Simulation summary

Crystal, Symmetry, System, Functional, Result
Ti3MoSi4, "Cmc21, no. 36", "neutral interstitial B atom (B_i), cell size N_atoms = 32", DFT-HSE06, "near-Fermi-level density of states (DOS, window half-width ≈ 0.4 eV) 0.427 states/eV per atom"
Lu5Si3O, Fmmm, "neutral Lu vacancy (17-fold site), 36-atom cell", DFT-HSE06, "near-Fermi-level density of states (DOS, window half-width ≈ 0.4 eV) 0.337 states/eV per atom"
SrPd2GaSi, P4/nmm, -, DFT-HSE06, "near-Fermi-level density of states (DOS, window half-width ≈ 0.4 eV) 0.466 states/eV per atom"
RhPd2In4, "I4/mmm, no. 139", -, optB88-vdW, "near-Fermi-level density of states (DOS, window half-width ≈ 0.4 eV) 0.500 states/eV per atom"
Y2Sc4P2As3Sb, Cm, -, DFT-HSE06, "near-Fermi-level density of states (DOS, window half-width ≈ 0.4 eV) 0.088 states/eV per atom; mixing enthalpy with respect to C2/m Sc6P2As3Sb and C2/m Y6P2As3Sb 27.31 meV/atom"
Y2Ir3PtSi4, C222, "Sn substituting for Si (site 3 of 3), 1 in 12", TM, "near-Fermi-level density of states (DOS, window half-width ≈ 0.4 eV) 0.464 states/eV per atom"
Hf2Ni9As, "P4/mmm, no. 123", "substitutional Mo impurity at the Hf site (Mo_Hf), 1/8 substitution", N12, "near-Fermi-level density of states (DOS, window half-width ≈ 0.4 eV) 0.534 states/eV per atom"
NbW2MoSe8, Cm, "neutral W vacancy (site 1 of 2), 24-atom cell", HSEsol, "near-Fermi-level density of states (DOS, window half-width ≈ 0.4 eV) 0.052 states/eV per atom"
Cu3AsS4, Pmn21, "Fe substituting for As, 1 in 4", optPBE-vdW, "near-Fermi-level density of states (DOS, window half-width ≈ 0.4 eV) 0.303 states/eV per atom; near-EF spin polarization 17.74 %; total spin magnetic moment of the cell 3.002 Bohr magnetons; maximum spin magnetic moment on a single atom 2.521 Bohr magnetons"
Sr2Pd3AuGa4, "P-4m2, no. 115", "substitutional Zn impurity at the Ga site (Zn_Ga) (site 1 of 3), 1/16 substitution", DFT-HSE06, "near-Fermi-level density of states (DOS, window half-width ≈ 0.4 eV) 0.414 states/eV per atom"
HfNi6Zn, "P-6m2, no. 187", -, DFT-r2SCAN, "near-Fermi-level density of states (DOS, window half-width ≈ 0.4 eV) 0.827 states/eV per atom; near-EF spin polarization -31.74 %; GH 59.48 GPa; VRH Young's modulus 161.6 GPa; elastic stiffness coefficient c11 265.9 GPa; elastic stiffness coefficient c12 159.4 GPa"
MoVSe4, "Pmma, no. 51", "substitutional Cl impurity at the Se site (Cl_Se) (next to 1 Mo and 2 V), dopant: Cl, 6.25%", r2SCAN+rVV10, "near-Fermi-level density of states (DOS, window half-width ≈ 0.4 eV) 0.312 states/eV per atom; near-EF spin polarization -29.36 %; total spin magnetic moment of the cell 2.536 Bohr magnetons; maximum spin magnetic moment on a single atom 0.848 Bohr magnetons"